Simulation summary

1. MnTi$_{4}$Zr (No. 12): r2SCAN+rVV10 energy of formation -0.02 eV/atom
2. Ni$_{2}$Co$_{3}$Fe$_{2}$ (No. 160): DFT-r2SCAN energy of formation 0.00 eV/atom
3. W$_{2}$O$_{3}$I$_{4}$ (No. 12), 2D slab, 1 layer: DFT-r2SCAN (remark: doubtful: it includes the strain energy of another functional's geometry) energy of formation -1.24 eV/atom
4. NiY$_{2}$F$_{8}$ (No. 12): DFT-r2SCAN energy of formation -3.84 eV/atom
5. Mg2CdZnO4 (I-42m): DFT (LDA) (remark: doubtful: it includes the strain energy of another functional's geometry) energy of formation -2.03 eV/atom
6. Sc$_{8}$C$_{2}$O (No. 12): DFT-r2SCAN energy of formation -0.88 eV/atom
7. In$_{3}$Ir (No. 63): optB88-vdW (remark: doubtful: it includes the strain energy of another functional's geometry) energy of formation -0.08 eV/atom
8. NbCaBa$_{2}$O$_{6}$ (No. 12): DFT-r2SCAN energy of formation -3.03 eV/atom
9. Ge$_{4}$Se$_{7}$O (No. 1): DFT-r2SCAN energy of formation -0.40 eV/atom
10. PtTaSe$_{5}$ (No. 63): HSE06+D3(BJ) (remark: doubtful: it includes the strain energy of another functional's geometry) energy of formation -0.58 eV/atom
11. Co$_{2}$Nb$_{2}$TiHfSi$_{4}$ (No. 8): BEEF-vdW energy of formation -0.73 eV/atom
12. NiNbZrSi$_{2}$ (No. 12): r2SCAN-L (remark: doubtful: it includes the strain energy of another functional's geometry) energy of formation -0.76 eV/atom
13. PtSn$_{4}$S$_{5}$Se$_{5}$ (No. 8): rSCAN (remark: doubtful: it includes the strain energy of another functional's geometry) energy of formation -0.46 eV/atom
14. CoIrTi$_{6}$ (No. 139): DFT-HSE06 (remark: doubtful: it includes the strain energy of another functional's geometry) energy of formation -0.42 eV/atom
15. VK$_{2}$Cl$_{3}$F (No. 71): r2SCAN+rVV10 (remark: not the ground state; doubtful: it includes the strain energy of another functional's geometry) energy of formation -2.34 eV/atom
16. Ba3NiRu2Ir3As6 (F222): r2SCAN+rVV10 (remark: doubtful: it includes the strain energy of another functional's geometry) energy of formation -0.77 eV/atom
17. Bi$_{2}$Se$_{2}$Te (No. 160), 2D slab, 1 layer: PBEsol+D3 (remark: doubtful: it includes the strain energy of another functional's geometry) energy of formation -0.23 eV/atom
18. Sn$_{2}$Ni$_{4}$CaSr (No. 187): DFT-r2SCAN energy of formation -0.33 eV/atom
19. MgZn3S2TeSe (Pm): DFT-PBEsol energy of formation -0.76 eV/atom
20. ZnMgSrGe$_{2}$ (No. 119): DFT-PBEsol energy of formation -0.43 eV/atom
21. GaCuSTe (No. 9): BEEF-vdW (remark: doubtful: it includes the strain energy of another functional's geometry) energy of formation -0.41 eV/atom
22. Pb$_{4}$W$_{3}$MoHf$_{8}$ (No. 139): PET-OMat-S (machine-learned potential) (remark: doubtful: it relaxed to a cell whose proportions differ from the given one's by over 8%) energy of formation 0.00 eV/atom
23. GaV$_{3}$O$_{8}$ (No. 8): MS-B86bl (remark: doubtful: it includes the strain energy of another functional's geometry) energy of formation -2.12 eV/atom
24. Pb6S5Te (P2/m): r2SCAN+rVV10 energy of formation -0.67 eV/atom